{"compound": "Bi4O7 (bismuth oxide)", "space_group": "P-1, no. 2", "system": "(110)-oriented surface", "method": "r2SCAN+rVV10", "E_vac − E_VBM [eV]": 5.1}